Calculated properties

intermetallic Ag3CuNi2Sn2 (space group No. 115) (+1.6% isotropic strain within the (001) plane) was studied in DFT (PBEsol), where its density of states within about 0.2 eV of the Fermi level equals 0.433 states/eV per atom and its mean in-plane stress, positive in tension equals 0.238 GPa.